* tetragonal ZrO2(001) on top of AlP(100): r2SCAN+rVV10 with HSE06 band edges valence offset (film less substrate) -3.26 eV, conduction offset (film less substrate) 0.170 eV
* film of FeSn2(100) on ZnO(10-10): r2SCAN+rVV10 (remark: this method failed a lab check: work of separation) work of separation 1.74 J/m²
* film of GaAs(110) on GdTaO4(001): r2SCAN+rVV10 work of separation 0.601 J/m², shortest distance across 1.94 Å, interface dipole 0.507 eV
* trigonal CuNaSi3S7 (P31): r2SCAN meta-GGA density 2.56 g/cm³, energy above competing phases 89 meV/atom, cohesive energy 4.04 eV/atom